First-principles data

Calculations on Zr₃AgZn₂ (P4/mmm) (-1.6% biaxial strain in the (001) plane) with DFT-PBEsol yield a density of electronic states g(E) within roughly 0.2 eV on either side of the Fermi level of 0.676 states/eV per atom, a ΔE vs. the undeformed cell of -0.534 meV/atom and an average in-plane stress (tensile positive) of 0.721 GPa.
Calculations on BaAlSnH (P3m1) (on the lattice of SrAlSnH) with DFT (LDA) yield a calculated direct gap Eg,dir of 1.279 eV.
With r2SCAN+D3(BJ), we obtain for SrAgO₂ (C2/m) (+2.4% uniaxial strain along [001]) (remark: doubtful) an orientationally averaged electronic relative permittivity εr,∞ of 9.305 and a long-wavelength index of refraction (isotropic average) of 3.050.
Calculations on CsMg₄PAs₂ (P4/mmm) (+1% biaxial strain in the (100) plane) with DFT-r2SCAN yield a mean atomic volume of 26.8 Å³ per atom.